Task: estimate the HSE06@PBE result for a 2D form of beta-gallium monosulfide (2 monolayers).
Answer: electron affinity 3.64 eV